Calculated properties

Q: What does DFT-PBEsol give for one adsorbed zirconium atom on the (0001) surface of Zr?
A: The shortest distance to an Zr atom at the most stable adsorption site is 2.59 Å, the vertical distance above the outermost atom of the clean surface, at the minimum-energy site is 1.99 Å and the absolute value of the Hirshfeld-projected spin moment on the adatom, most stable site is 0.07 μB.